{"formula": "MgMn4O9", "sg": "P4/n", "xc": "PBE+U", "magnetic moment [μB per atom]": 0.86}
{"formula": "CoRu7", "sg": "Cmmm", "case": "lattice fixed to that of Fe7Co", "xc": "DFT (PBEsol)", "magnetic moment [μB per atom]": 0.11}
{"formula": "NaMnAs", "sg": "P4/nmm", "case": "-1.2% biaxial strain in the (110) plane", "xc": "DFT-LDA", "magnetic moment [μB per atom]": 0.00}
{"formula": "SrRuO3 (SRO)", "sg": "Imma", "case": "+3% shear, axes [010] and [100]", "xc": "DFT (PBEsol)", "magnetic moment [μB per atom]": 0.36, "measured": "unstrained SrRuO3 (perovskite): saturation moment per atom = 0.32 μB (approximate, ground state)"}